Within r2SCAN ΔSCF, an O atom (of a hydroxyl; neighbours Zn at 1.93 Å (which has 4 O), Zn at 2.06 Å (4 O); H at 0.988 Å; 0.99 Å from the defect) at interstitial H (charge -1; as a hydroxyl; nearest metals Zn at 2.4 Å, Zn at 2.4 Å, Zn at 2.6 Å, Zn at 2.6 Å and Zn at 3.3 Å) in gallium zinc oxide (amorphous, 1 Ga per 5 Zn) (remark: a learned potential made the glass; it may ionize in a larger cell; metals trap two of the electrons, and in HSE06 such forms are almost never as stable as charge +1; includes a lasting rearrangement of the glass; without the cell's charged background, about 0.2 eV higher per unit of positive charge) is found to have an O 1s core-level binding energy shift relative to the O average in the defect-free film of 0.43 eV.

An O atom (neighbours Zn at 1.99 Å (which has 3 O), In at 2.08 Å (5 O), In at 2.11 Å (5 O), Zn at 2.42 Å (4 O); 2.39 Å from the defect) at an O vacancy (charge 0; the missing O was bonded to 1 In and 3 Zn; nearest metals Zn at 1.5 Å, Zn at 1.7 Å, Zn at 1.7 Å, Zn at 2.7 Å and In at 3.0 Å) in indium zinc oxide (amorphous, 1 In per 1 Zn) was studied in r2SCAN ΔSCF (remark: not checked against measurements; a learned potential made the glass; it may ionize in a larger cell; includes a lasting rearrangement of the glass), where its O 1s core-level binding energy shift relative to the O average in the defect-free film equals 0.08 eV.

An O atom (bonded to Mo; accepting an H bond from O) of intact adsorbed MoO2Cl2 on amorphous HfO₂ surface at a coverage of 6.7 OH per nm² (coverage 0.84 per nm²) was studied in r2SCAN ΔSCF on r2SCAN+rVV10 geometries (remark: not checked against measurements; one small patch, and a learned potential made the glass; less sure, as electrons probably drifted into a level that the hole pulls down), where its O 1s BE shift (reference: O attached to Mo in MoO₂Cl₂ vapor) equals -2.74 eV and its final-state contribution to the O 1s core-level shift relative to O bonded to Mo in gas-phase MoO₂Cl₂ equals -1.54 eV.

Within r2SCAN ΔSCF on HSE06 geometries, an O atom (bonded to 2 Al at 1.80 to 1.81 Å and 1 Ga at 2.05 Å; 1.5 Å from the defect's centre; 0.8 Å into the amorphous Al2O3 from the interface at the Ga face (0001) of GaN) at an O vacancy (charge +2; 0.8 Å into the amorphous Al2O3 from the interface at the Ga face (0001) of GaN) in a stack of (0001) GaN capped with Al₂O₃ (remark: atoms' shifts narrowly missed their lab check; one small model of the interface; the glass has partly ordered; includes a wider rearrangement of the stack) is found to have a ΔBE(O 1s) vs. the interior mean of defect-free amorphous Al₂O₃ of 0.73 eV.

An O atom (in CO; bonded to C) of reacted Cr(CO)6 (split into C5CrO5 (on Al and Ni) and CO (on Ni)) on bare NiAl(110) (coverage 1.08 per nm²) was studied in r2SCAN ΔSCF on r2SCAN+rVV10 geometries (remark: not checked against measurements; other products may be lower), where its O 1s BE shift (after adding the work function of the surface without adsorbates, reference: O attached to C in Cr(CO)₆ vapor) equals -2.76 eV, its initial-state component of the O 1s binding energy shift with respect to O bound to C in gaseous Cr(CO)₆, vacuum-referenced by adding the adsorbate-free surface's work function equals -0.20 eV and its final-state term of ΔBE(O 1s) vs. O bonded to C in gas-phase Cr(CO)₆, after adding the work function Φ of the adsorbate-free surface equals -2.56 eV.

Within HSE06 ΔSCF on r2SCAN geometries, an O atom (neighbours Ga at 1.85 Å (which has 4 O), Zn at 1.90 Å (4 O), In at 2.22 Å (4 O), In at 2.32 Å (6 O); 3.49 Å from the defect) at an O vacancy holding one H (charge +1; as H on metal; the missing O was bonded to 1 In and 2 Ga; nearest metals In at 1.9 Å, Ga at 2.4 Å, Ga at 2.7 Å, Zn at 3.2 Å and Zn at 3.3 Å) in amorphous In-Ga-Zn-O (In:Ga:Zn = 2:1:1) (remark: not checked against measurements; a learned potential made the glass; without the cell's charged background, about 0.2 eV higher per unit of positive charge) is found to have an O 1s core-level binding energy shift relative to the O average in the defect-free film of -0.01 eV.

Within HSE06 ΔSCF on r2SCAN geometries, the vacancy–hydrogen complex (V_Si–Hᵢ) in low quartz (silicon dioxide) (charge -1, atom: O with 1 Si at 1.56 Å, 1.4 Å from the defect) (remark: such values missed their lab check) is found to have an O 1s core-electron binding energy shift (ΔCEBE) relative to the pristine lattice of -3.95 eV.

Within r2SCAN ΔSCF on HSE06 geometries, an O atom (bonded to 1 H at 0.97 Å and 2 Hf at 2.08 to 2.10 Å; bonded to the added H; 1.6 Å into the amorphous HfO2 from the SiO2/HfO2 interface nearest the channel's lower face) at interstitial H (charge +1; 1.0 Å into the amorphous HfO2 from the SiO2/HfO2 interface nearest the channel's lower face) in a stack of HfO₂/SiO₂ (IL)/Si(110) (remark: atoms' shifts narrowly missed their lab check; one small model of the interface; includes this model's interface dipole) is found to have an O 1s BE shift vs. the mean BE inside defect-free a-SiO₂ on the channel's top surface of 0.49 eV.

An O atom (neighbours Ga at 1.83 Å (which has 4 O), In at 2.07 Å (5 O), In at 2.27 Å (5 O); 2.6 Å from the defect) at interstitial H (charge -1; as H on metal; nearest metals In at 1.9 Å, In at 2.0 Å, In at 3.6 Å, In at 3.7 Å and In at 3.7 Å) in amorphous InGaZnO4 of low density (5.53 g/cm³) was studied in r2SCAN ΔSCF (remark: not checked against measurements; a learned potential made the glass; usually not the lowest form at this charge; without the cell's charged background, about 0.2 eV higher per unit of positive charge), where its O 1s core-level binding energy shift relative to the O average in the defect-free film equals -0.64 eV.

An O atom (neighbours In at 2.08 Å (which has 5 O), In at 2.09 Å (5 O), In at 2.14 Å (6 O); 2.43 Å from the defect) at an O vacancy holding one H (charge +1; as H on metal; the missing O was bonded to 3 In and 1 Ga; nearest metals Ga at 1.9 Å, In at 2.2 Å, In at 2.5 Å, In at 2.8 Å and In at 3.2 Å) in indium gallium oxide (amorphous, 1 In per 1 Ga) was studied in LAK ΔSCF on r2SCAN geometries (remark: not checked against measurements; a learned potential made the glass; without the cell's charged background, about 0.2 eV higher per unit of positive charge), where its O 1s core-level binding energy shift relative to the O average in the defect-free film equals -0.32 eV.

An O atom (bonded to 2 Hf at 1.93 to 1.94 Å with an angle of 144°; 2.6 Å into the amorphous HfO2 from the interface) in a stack of (110) GaAs capped with HfO₂ was studied in PBEsol ΔSCF on HSE06 geometries (remark: atoms' shifts narrowly missed their lab check; one small model of the interface), where its O 1s BE shift (reference: mean peak position inside the amorphous HfO₂ film) equals -0.77 eV, its ΔE_B(O 1s, initial state) relative to the amorphous HfO₂ interior mean equals -0.67 eV and its O 1s final-state shift vs. the mean BE inside the a-HfO₂ layer equals -0.10 eV.

An O atom (bonded to 3 Al at 1.80 to 1.94 Å; 2.4 Å from the defect's centre; 2.7 Å into the amorphous Al2O3 from the interface) at an O vacancy (charge 0; 3.1 Å into the amorphous Al2O3 from the interface) in a stack of amorphous ZrO2 on amorphous Al2O3 was studied in HSE06 ΔSCF (remark: atoms' shifts narrowly missed their lab check; one small model of the interface; includes a wider rearrangement of the stack), where its O 1s BE shift vs. the same atom without the defect equals -0.10 eV.

Within HSE06 ΔSCF on r2SCAN geometries, an O atom (of a hydroxyl; neighbours Ga at 1.88 Å (which has 4 O), Zn at 1.98 Å (4 O), Zn at 2.24 Å (5 O); H at 1.003 Å; 1.0 Å from the defect) at interstitial H (charge +1; as a hydroxyl; nearest metals Ga at 2.4 Å, Zn at 2.5 Å, Zn at 2.5 Å, Zn at 2.6 Å and Zn at 2.8 Å) in gallium zinc oxide (amorphous, 1 Ga per 2 Zn) (remark: a learned potential made the glass; includes a lasting rearrangement of the glass; without the cell's charged background, about 0.2 eV higher per unit of positive charge) is found to have an O 1s core-level binding energy shift relative to the O average in the defect-free film of 1.94 eV.

Within PBEsol ΔSCF on HSE06 geometries, an O atom (bonded to 4 Hf at 2.07 to 2.53 Å; 5.2 Å into the amorphous HfO2 from the interface) in a stack of HfO₂ on InAs(001) (In-term.) (remark: atoms' shifts narrowly missed their lab check; one small model of the interface) is found to have an O 1s BE shift (reference: mean peak position inside the amorphous HfO₂ film) of -0.39 eV, a ΔE_B(O 1s, initial state) relative to the amorphous HfO₂ interior mean of -0.28 eV and an O 1s final-state shift vs. the mean BE inside the a-HfO₂ layer of -0.11 eV.

An O atom (neighbours Ga at 1.86 Å (which has 4 O), Ga at 1.88 Å (4 O), Ga at 1.94 Å (6 O)) in non-crystalline Ga₂O₃ (defect-free, quenched sample 2) was studied in HSE06 ΔSCF on r2SCAN geometries (remark: not checked against measurements; a learned potential made the glass), where its O 1s core-level binding energy shift relative to the O average in the defect-free film equals 0.56 eV.

Within HSE06 ΔSCF, an O atom (bonded to 2 Si at 1.64 to 1.67 Å with an angle of 120°; 1.5 Å from the defect's centre; 0.2 Å into the Si from the interface) at a Si vacancy (charge -1; spin moment 1 μB; 1.0 Å into the Si from the interface) in a stack of SiO2 on Si(110) (remark: atoms' shifts narrowly missed their lab check; one small model of the interface; the mean of any spin-split line) is found to have an O 1s BE shift vs. the same atom without the defect of -0.33 eV.

Within HSE06 ΔSCF on r2SCAN geometries, an O atom (neighbours Ga at 1.83 Å (which has 4 O), Ga at 1.87 Å (4 O), Ga at 2.02 Å (6 O); 3.39 Å from the defect) at an O vacancy (charge +2; the missing O was bonded to 1 In and 2 Ga; nearest metals Ga at 2.6 Å, In at 2.7 Å, Ga at 3.1 Å, Ga at 3.3 Å and Zn at 3.4 Å) in amorphous In-Ga-Zn-O (In:Ga:Zn = 1:4:1) (remark: not checked against measurements; a learned potential made the glass; includes a lasting rearrangement of the glass; without the cell's charged background, about 0.2 eV higher per unit of positive charge) is found to have an O 1s core-level binding energy shift relative to the O average in the defect-free film of 0.16 eV.

An O atom (in C13H17HfO; bonded to C and Hf; accepting an H bond from O) of the adsorbed product of the step O-H* + Hf(MeCp)2Me(OMe) → O-Hf(MeCp)2(OMe)* + CH4 on hydroxylated α-Al₂O₃(0001) surface with 15.3 bridging OH groups per nm² (coverage 0.73 per nm²) was studied in r2SCAN ΔSCF on r2SCAN+rVV10 geometries (remark: not checked against measurements; the product may have lower forms), where its core-level O 1s binding-energy shift (relative to O bonded to C and Hf in gaseous Hf(MeCp)2Me(OMe)) equals -1.13 eV, its initial-state part of the O 1s shift (relative to O bonded to C and Hf in gaseous Hf(MeCp)2Me(OMe)) equals -0.37 eV and its final-state (screening) part of the O 1s shift (relative to O bonded to C and Hf in gaseous Hf(MeCp)2Me(OMe)) equals -0.76 eV.

An O atom (neighbours Ga at 1.96 Å (which has 5 O), In at 2.05 Å (5 O), In at 2.09 Å (6 O)) in amorphous In-Ga-Zn-O (In:Ga:Zn = 2:3:1) (defect-free, quenched sample 2) was studied in HSE06 ΔSCF on r2SCAN geometries (remark: not checked against measurements; a learned potential made the glass), where its O 1s core-level binding energy shift relative to the O average in the defect-free film equals -0.74 eV.

An O atom (neighbours Ga at 1.85 Å (which has 4 O), Ga at 1.88 Å (4 O), Zn at 1.94 Å (4 O)) in amorphous Ga-Zn oxide (Ga:Zn = 1:1) (defect-free, quenched sample 1) was studied in HSE06 ΔSCF on r2SCAN geometries (remark: not checked against measurements; a learned potential made the glass), where its O 1s core-level binding energy shift relative to the O average in the defect-free film equals 0.22 eV.

Within HSE06 ΔSCF on r2SCAN geometries, an O atom (of a hydroxyl; neighbours In at 2.16 Å (which has 6 O), Zn at 2.16 Å (5 O), Zn at 2.18 Å (5 O); H at 0.966 Å; 0.97 Å from the defect) at interstitial H (charge +1; as a hydroxyl; nearest metals Zn at 2.6 Å, Zn at 2.6 Å, In at 2.6 Å, Zn at 2.8 Å and Zn at 2.8 Å) in amorphous In-Ga-Zn oxide (In:Ga:Zn = 5:1:6) (remark: a learned potential made the glass; includes a lasting rearrangement of the glass; without the cell's charged background, about 0.2 eV higher per unit of positive charge) is found to have an O 1s core-level binding energy shift relative to the O average in the defect-free film of 1.23 eV.

Within HSE06 ΔSCF on r2SCAN geometries, the nitrogen–vacancy complex (N_O–V_O) in tetragonal rutile stannic oxide (charge +1, atom: O with 3 Sn at 2.04 to 2.10 Å, 2.8 Å from the defect) (remark: such values missed their lab check) is found to have an O 1s core-electron binding energy shift (ΔCEBE) relative to the pristine lattice of 0.63 eV.

An O atom (neighbours In at 2.07 Å (which has 5 O), In at 2.11 Å (5 O), In at 2.14 Å (6 O)) in non-crystalline In₂O₃ (defect-free, quenched sample 3) was studied in LAK ΔSCF on r2SCAN geometries (remark: not checked against measurements; a learned potential made the glass), where its O 1s core-level binding energy shift relative to the O average in the defect-free film equals -0.08 eV.

An O atom (bonded to 1 H at 0.97 Å, 2 Ga at 1.87 to 2.27 Å and 1 Zn at 2.17 Å; bonded to the added H; 5.0 Å into the amorphous InGaZnO4 from the interface) at interstitial H (charge +1; 5.0 Å into the amorphous InGaZnO4 from the interface) in a stack of a-SiO₂-coated a-InGaZnO₄ (model structure 2) was studied in r2SCAN ΔSCF on HSE06 geometries (remark: atoms' shifts narrowly missed their lab check; one small model of the interface; includes a wider rearrangement of the stack), where its ΔBE(O 1s) vs. the interior mean of defect-free amorphous InGaZnO₄ equals 1.73 eV.

An O atom (neighbours Ga at 1.83 Å (which has 4 O), Zn at 1.95 Å (4 O), Zn at 1.97 Å (4 O); 2.98 Å from the defect) at an O vacancy holding one H (charge -1; as H on metal; the missing O was bonded to 1 In, 1 Ga and 1 Zn; nearest metals Ga at 1.7 Å, In at 2.1 Å, Zn at 2.5 Å, Ga at 2.9 Å and Ga at 3.1 Å) in amorphous In-Ga-Zn oxide (In:Ga:Zn = 1:2:1) was studied in r2SCAN ΔSCF (remark: not checked against measurements; a learned potential made the glass; it may ionize in a larger cell; metals trap two of the electrons, and in HSE06 such forms are almost never as stable as charge +1; without the cell's charged background, about 0.2 eV higher per unit of positive charge), where its O 1s core-level binding energy shift relative to the O average in the defect-free film equals 0.07 eV.

An O atom (neighbours In at 2.07 Å (which has 5 O), In at 2.14 Å (6 O), In at 2.15 Å (5 O), In at 2.19 Å (6 O)) in amorphous In-Ga-Zn-O (In:Ga:Zn = 10:1:1) (defect-free, quenched sample 1) was studied in r2SCAN ΔSCF (remark: not checked against measurements; a learned potential made the glass), where its O 1s core-level binding energy shift relative to the O average in the defect-free film equals -0.07 eV.

An O atom (neighbours Ga at 1.85 Å (which has 4 O), Zn at 1.97 Å (4 O), In at 2.11 Å (5 O), Zn at 2.46 Å (3 O); 3.19 Å from the defect) at an O vacancy (charge 0; the missing O was bonded to 2 In and 2 Zn; nearest metals Zn at 1.7 Å, Zn at 1.8 Å, In at 2.4 Å, In at 2.7 Å and Zn at 2.7 Å) in amorphous In-Ga-Zn-O (In:Ga:Zn = 5:1:3) was studied in LAK ΔSCF on r2SCAN geometries (remark: not checked against measurements; a learned potential made the glass), where its O 1s core-level binding energy shift relative to the O average in the defect-free film equals 0.31 eV.

The nitrogen–oxygen complex (N_Si–Oᵢ) in diamond cubic silicon (No. 227) (charge -1, atom: O with 2 Si at 1.62 to 1.64 Å, part of the defect) was studied in r2SCAN ΔSCF (remark: such values missed their lab check; one k-point can split like atoms by about 0.3 eV), where its O 1s core-level binding energy shift relative to interstitial O in charge state 0 equals 0.00 eV, its initial-state component of the O 1s XPS chemical shift, referenced to the oxygen interstitial in the 0 charge state equals 0.04 eV and its core-hole screening contribution to the O 1s binding-energy shift with respect to the oxygen interstitial with charge 0 equals -0.04 eV.

An O atom (bonded to 1 H at 0.96 Å and 2 Hf at 2.15 to 2.18 Å; 1.5 Å into the amorphous HfO2 from the interface) in a stack of single-layer WSe₂ with an amorphous HfO₂ overlayer was studied in HSE06 ΔSCF on HSE06+D3(BJ) geometries (remark: atoms' shifts narrowly missed their lab check; one small model of the interface), where its O 1s BE shift (reference: mean peak position inside the amorphous HfO₂ film) equals 1.51 eV.

Within PBEsol ΔSCF on HSE06 geometries, an O atom (bonded to 1 H at 0.97 Å, 1 Al at 1.94 Å, 1 Cu at 2.09 Å and 1 Ga at 2.10 Å; bonded to the added H and Cu; 0.7 Å into the amorphous InGaZnO4 from the interface) at Cu on Ga's site with added H (charge 0; spin moment 1 μB; 1.6 Å into the amorphous InGaZnO4 from the interface) in a stack of non-crystalline Al₂O₃ layer over a non-crystalline InGaZnO₄ underlayer (remark: atoms' shifts narrowly missed their lab check; one small model of the interface; the mean of any spin-split line) is found to have a ΔBE(O 1s) vs. the interior mean of defect-free amorphous InGaZnO₄ of 1.21 eV.

Within PBEsol ΔSCF on HSE06 geometries, an O atom (bonded to 3 Al at 1.74 to 1.99 Å; 2.5 Å from the defect's centre; 5.3 Å into the amorphous Al2O3 from the interface) at an O vacancy (charge +2; 5.2 Å into the amorphous Al2O3 from the interface) in a stack of amorphous Al2O3 on amorphous InGa3Zn2O8 (remark: atoms' shifts narrowly missed their lab check; one small model of the interface; includes this model's interface dipole) is found to have a ΔBE(O 1s) vs. the interior mean of defect-free amorphous InGa₃Zn₂O₈ of 0.45 eV, an initial-state part of ΔE_B(O 1s) w.r.t. the mean E_B of interior sites in amorphous InGa₃Zn₂O₈ with the defect absent of -0.51 eV and a core-hole screening part of the oxygen 1s XPS peak shift from the mean position inside the defect-free amorphous InGa₃Zn₂O₈ layer of 0.96 eV.

An O atom (neighbours Zn at 1.94 Å (which has 4 O), Zn at 2.03 Å (4 O), In at 2.10 Å (6 O), Zn at 2.13 Å (4 O)) in amorphous In-Ga-Zn-O (In:Ga:Zn = 2:1:3) (defect-free, quenched sample 2) was studied in LAK ΔSCF on r2SCAN geometries (remark: not checked against measurements; a learned potential made the glass), where its O 1s core-level binding energy shift relative to the O average in the defect-free film equals 0.02 eV.